compound & symmetry & case & theory & remark & result \\
\hline
hexagonal TiSi2 & P6222 & C40 phase, pure shear stress on the (0001) plane in the [-12-10] direction & r2SCAN & past the first instability in r2SCAN & stiffness of the softest long-wavelength acoustic wave (at 27% shear strain) -7.9 GPa \\
cubic CuI & F-43m & under [100] uniaxial tensile stress & r2SCAN & past the first instability in r2SCAN & stiffness of the softest long-wavelength acoustic wave (at 30% tensile strain) -2.0 GPa; stiffness of the softest long-wavelength acoustic wave (at 35% tensile strain) -17.6 GPa; stiffness of the softest long-wavelength acoustic wave (at 52.5% tensile strain) -505.8 GPa \\
cubic CaO & Fm-3m & shear plane (111), shear direction [11-2], remaining stresses zero & r2SCAN & - & stiffness of the softest long-wavelength acoustic wave (at 14% shear strain) 45.3 GPa; stiffness of the softest long-wavelength acoustic wave (at 17.5% shear strain) 35.1 GPa \\
rhombohedral GeTe & R3m & polar rhombohedral structure, [2-1-10] uniaxial tension, remaining stresses fully relaxed & r2SCAN & past the first instability in r2SCAN & stiffness of the softest long-wavelength acoustic wave (at 5% tensile strain) -18.8 GPa; stiffness of the softest long-wavelength acoustic wave (at 10% tensile strain) -243.2 GPa; stiffness of the softest long-wavelength acoustic wave (at 17.5% tensile strain) -61.8 GPa \\
cubic SrF2 & Fm-3m & fluorite, sheared on the (001) plane in the [110] direction, all other stresses relaxed to zero & r2SCAN & - & stiffness of the softest long-wavelength acoustic wave (at 14% shear strain) 25.1 GPa; stiffness of the softest long-wavelength acoustic wave (at 21% shear strain) 14.7 GPa \\
Ag3Sn & Pmmn & D0a structure, axes b < c < a, in tension along [001], other stresses relaxed & r2SCAN & - & stiffness of the softest long-wavelength acoustic wave (at 12.5% tensile strain) 3.5 GPa; stiffness of the softest long-wavelength acoustic wave (at 15% tensile strain) 1.4 GPa \\
cubic ZrN & Fm-3m & shear plane (110), shear direction [1-10], remaining stresses zero & r2SCAN & past the first instability in r2SCAN & stiffness of the softest long-wavelength acoustic wave (at 14% shear strain) 56.6 GPa; stiffness of the softest long-wavelength acoustic wave (at 17.5% shear strain) 11.1 GPa \\
trigonal SnS2 & P-3m1 & 1T, uniaxial stress, tensile along [10-10], other stress components fully relaxed & r2SCAN+rVV10 & - & stiffness of the softest long-wavelength acoustic wave (at 10% tensile strain) 9.4 GPa; stiffness of the softest long-wavelength acoustic wave (at 12.5% tensile strain) 8.6 GPa \\